Compound & Space group & Theory & Theoretical density [g cm⁻³] & Signed distance to the hull of all other phases (positive above) [meV/atom] & Cohesive energy [eV per atom] \\
\hline
monoclinic Ag$_{2}$V$_{4}$O$_{11}$ & No. 12 & DFT-PBE & 3.31 & 17 & 5.52 \\